formula	symmetry	case	theory	volume per atom [A^3/atom]
SnSi3CGe3	Cm	-	PET-MAD-S 1.6 (machine-learned potential)	19.6
WMoSe4	P-6m2	-	GFN1-xTB (tight binding)	19.3
La2ScAlO6	P4/mmm, tetragonal	at 2 GPa	GGA-PBE	12.2
RuRhCo2	C2/m, monoclinic	under biaxial strain of +2% in the (100) plane	GGA-PBE	12.9